r2SCAN gives an O atom (neighbours Ga at 1.88 Å (which has 4 O), In at 2.18 Å (6 O), In at 2.26 Å (5 O), In at 2.29 Å (5 O); 2.72 Å from the defect) at an O vacancy (charge 0; the missing O was bonded to 2 In and 2 Zn; nearest metals Zn at 1.5 Å, Zn at 1.9 Å, In at 1.9 Å, In at 2.4 Å and Ga at 3.5 Å) in InGaZnO₄ (amorphous, quench rate = 270 K/ps) (remark: such values missed their lab check; a learned potential made the glass) a C_Q (e²qQ/h) of ¹⁷O of 2.94 MHz and a quadrupole asymmetry parameter η of 0.54. r2SCAN gives an O atom (bonded to 2 In and 1 Ga at 1.90 to 2.05 Å) in amorphous In-Ga-O with In:Ga = 3:1 (quenched sample no. 1, free of defects) (remark: such values missed their lab check; a learned potential made the glass) a C_Q (e²qQ/h) of ¹⁷O of 5.86 MHz and a quadrupole asymmetry parameter η of 0.02. HSE06 on r2SCAN geometries predicts that an O atom (bonded to 3 In and 1 Zn; 2.82 Å from the defect) at an O vacancy holding two H (charge +2; as one H on metal and a hydroxyl; the missing O was bonded to 3 In; nearest metals In at 2.1 Å, In at 2.1 Å, In at 2.3 Å, In at 3.4 Å and In at 3.6 Å) in amorphous In-Zn-O with In:Zn = 5:1 (remark: such values missed their lab check; a learned potential made the glass; includes a lasting rearrangement of the glass) has a C_Q (e²qQ/h) of ¹⁷O of 3.28 MHz. r2SCAN gives an O atom (bonded to 2 In, 1 Ga and 1 Zn; 2.90 Å from the defect) (the higher in coupling of 2 such) at an O vacancy holding one H (charge +1; as H on metal; the missing O was bonded to 2 In and 2 Zn; nearest metals Zn at 1.8 Å, Zn at 1.9 Å, In at 2.2 Å, In at 2.6 Å and Ga at 3.4 Å) in amorphous In-Ga-Zn oxide (In:Ga:Zn = 2:1:2) (remark: such values missed their lab check; a learned potential made the glass) a C_Q (e²qQ/h) of ¹⁷O of -1.74 MHz and a quadrupole asymmetry parameter η of 0.59. r2SCAN predicts that an O atom (bonded to 2 In, 1 Ga and 1 Zn at 1.85 to 2.21 Å) in amorphous In-Ga-Zn-O (In:Ga:Zn = 4:2:3) (quenched sample no. 5, free of defects) (remark: such values missed their lab check; a learned potential made the glass) has a C_Q (e²qQ/h) of ¹⁷O of 2.49 MHz and a quadrupole asymmetry parameter η of 0.77. LAK on r2SCAN geometries gives an O atom (neighbours Zn at 2.03 Å (which has 4 O), Zn at 2.07 Å (4 O), In at 2.10 Å (5 O), In at 2.18 Å (6 O); 2.52 Å from the defect) at an O vacancy holding one H (charge -1; as H on metal; the missing O was bonded to 2 In and 1 Zn; nearest metals In at 1.9 Å, Zn at 2.1 Å, In at 2.2 Å, In at 3.2 Å and Zn at 3.6 Å) in amorphous In-Zn-O with In:Zn = 1:1 (remark: such values missed their lab check; a learned potential made the glass; the structure isn't a minimum in HSE06; it may ionize in a larger cell; metals trap two of the electrons, and in HSE06 such forms are almost never as stable as charge +1) a C_Q (e²qQ/h) of ¹⁷O of 3.16 MHz and a quadrupole asymmetry parameter η of 0.06. HSE06 on r2SCAN geometries predicts that an O atom (bonded to 1 Ga and 3 Zn at 1.86 to 2.09 Å) in amorphous In-Ga-Zn oxide (In:Ga:Zn = 5:1:6) (defect-free, quenched sample 1) (remark: such values missed their lab check; a learned potential made the glass) has a C_Q (e²qQ/h) of ¹⁷O of -2.55 MHz. r2SCAN predicts that an O atom (bonded to 2 Ga and 1 Zn; 3.67 Å from the defect) at an O vacancy (charge 0; the missing O was bonded to 3 Ga; nearest metals Ga at 1.5 Å, Ga at 1.6 Å, Ga at 2.2 Å, Ga at 3.4 Å and Ga at 3.7 Å) in amorphous Ga-Zn-O with Ga:Zn = 5:1 (remark: such values missed their lab check; a learned potential made the glass) has a C_Q (e²qQ/h) of ¹⁷O of 5.95 MHz and a quadrupole asymmetry parameter η of 0.26.